| Formula | Symmetry | Functional | Remark | Mean electron effective mass [m_e] |
|---|---|---|---|---|
| Cs2SiH2F4 | C2/m | optB88-vdW | - | 0.70 |
| Ga4Al3InAs6Sb2 | Cm | HSE06 | - | 0.09 |
| HgZn3SSe3 | Cm | r2SCAN | - | 0.10 |
| Sc2Se3 | P2_1/m | r2SCAN | doubtful | 0.81 |